Calculated properties

La2BiO2 [Cmcm, #63], temperature: 300, bands: hse06
functional: derived from Boltzmann transport at a constant relaxation time (r2SCAN's bands fitted to HSE06's, with spin-orbit coupling), and from Boltzmann transport with scattering in proportion to the density of states (r2SCAN's bands fitted to HSE06's, with spin-orbit coupling)
thermopower of the undoped material at 300 K on which the two transport models agree: 81 μV/K

indium monotelluride-I
functional: derived from Boltzmann transport at a constant relaxation time (r2SCAN's bands fitted to HSE06's, with spin-orbit coupling), and from Boltzmann transport with scattering in proportion to the density of states (r2SCAN's bands fitted to HSE06's, with spin-orbit coupling)
thermopower of the undoped material at 300 K on which the two transport models agree: 0.0 μV/K